Calculated properties

DFT (r2SCAN) gives MgV<sub>6</sub>Cu<sub>7</sub> in No. 12 a largest atomic magnetic moment of 1.51 Bohr magnetons, a saturation magnetization of 0.00 T, an absolute value of the spin polarization at E<sub>F</sub> of 0.00 % and an energetic preference for ferromagnetism over the lowest-lying alternative ordering of -60 meV per magnetic atom.

r2SCAN+rVV10 gives Pb<sub>7</sub>GdTh<sub>7</sub>CmCl<sub>48</sub> in No. 143 (remark: the magnetic order is undecided) a largest atomic magnetic moment of 6.95 Bohr magnetons, a saturation magnetization of 0.08 T and an energetic preference for ferromagnetism over the lowest-lying alternative ordering of 0.0 meV per magnetic atom.